DFT results

At the DFT-PBEsol level, NiO (space group P4$_{2}$/mmc) (+2% axial strain along [100] at fixed cross-section) shows a lowest ω$_{opt}$(Γ) (< 0 if imaginary) of 211.1 cm⁻¹.

At the DFT-r2SCAN level, trigonal Te (space group P3121) (-1% biaxial strain in the (0001) plane) shows a lowest ω$_{opt}$(Γ) (< 0 if imaginary) of 82.85 cm⁻¹.

According to SevenNet-l3i5 (machine-learned potential), Pb$_{2}$HfTiO$_{6}$ (space group Amm2) has a lowest ω$_{opt}$(Γ) (< 0 if imaginary) of -47.17 cm⁻¹.

At the MACE-MPA-0 (machine-learned potential) level, a sheet of WPI (-3% biaxial strain in its plane) shows a lowest ω$_{opt}$(Γ) (< 0 if imaginary) of 111.5 cm⁻¹.

At the DFT-PBE level, GaBP$_{2}$ (space group R3m) ((0001) biaxial strain, ε = -0.8%) shows a lowest ω$_{opt}$(Γ) (< 0 if imaginary) of 127.8 cm⁻¹.

According to DFT (LDA), CdScS$_{2}$Cl (space group P2/m) has a lowest ω$_{opt}$(Γ) (< 0 if imaginary) of -156.0 cm⁻¹.

According to DFT-PBEsol, cubic ReO$_{3}$ (+1.5% (110) biaxial strain, out-of-plane dimension fixed) has a lowest ω$_{opt}$(Γ) (< 0 if imaginary) of 331.7 cm⁻¹.

According to DFT-PBEsol, SnSi$_{2}$GeO$_{8}$ (space group C2) (+3.6% axial strain along [010] at fixed cross-section) has a lowest ω$_{opt}$(Γ) (< 0 if imaginary) of 59.34 cm⁻¹.

According to MACE-MPA-0 (machine-learned potential), CoTe (space group P6$_{3}$/mmc) (+1.5% (0001) biaxial strain, out-of-plane dimension fixed) has a lowest ω$_{opt}$(Γ) (< 0 if imaginary) of 61.01 cm⁻¹.

At the MACE-MPA-0+D3(BJ) (machine-learned potential) level, InB$_{3}$N$_{3}$As (space group Pmm2) (remark: doubtful: it relaxed to a cell whose proportions differ from the given one's by over 8%) shows a lowest ω$_{opt}$(Γ) (< 0 if imaginary) of -148.1 cm⁻¹.

According to SevenNet-0 (machine-learned potential), LaLuO$_{3}$ (space group P3m1) (-2.4% (0001) biaxial strain, out-of-plane dimension fixed) has a lowest ω$_{opt}$(Γ) (< 0 if imaginary) of 93.64 cm⁻¹.

At the PET-OMat-S (machine-learned potential) level, Cu$_{2}$SnP$_{2}$Cl$_{2}$ (space group Fmm2) shows a lowest ω$_{opt}$(Γ) (< 0 if imaginary) of -25.29 cm⁻¹.